Crystal & Symmetry & Functional & Result \\
\hline
rhombohedral Zn7S4Se3 & R3m, no. 160 & GGA-PBEsol & elastic stiffness coefficient c13 42.50 GPa; elastic stiffness coefficient c33 135.7 GPa; elastic stiffness coefficient c44 26.63 GPa; VRH Poisson's ratio 0.309 \\
tetragonal Ba2VS4 & I4/mmm, no. 139 & GGA-PBEsol & elastic stiffness coefficient c13 34.86 GPa; elastic stiffness coefficient c33 113.3 GPa; elastic stiffness coefficient c44 24.26 GPa; maximum local spin moment 0.707 Bohr magnetons; VRH Poisson's ratio 0.291; longitudinal sound velocity vl (polycrystalline) 4.871 km/s \\